Compound & Space group & Functional & Remark & Ionic part of the EO coefficient r22 [pm/V] & Ionic part of the EO coefficient r43 [pm/V] & Ionic part of the EO coefficient r32 [pm/V] & Ionic part of the EO coefficient r52 [pm/V] & Ionic part of the EO coefficient r41 [pm/V] & Ionic part of the EO coefficient r61 [pm/V] \\
\hline
ZnTlAsO4 & P21 & r²SCAN & signs depend on the cell's orientation & -1.69 & 1.15 & 0.77 & -0.70 & 0.63 & 0.39 \\